Q: What does r2SCAN give for a 2D form of Pt4SeS3Te4 (remark: doubtful: the cell and its end members may not have kept one structure)?
A: The E_mix (reference: PtSeTe and PtSTe sheets of the same type) is -1.633 meV atom⁻¹.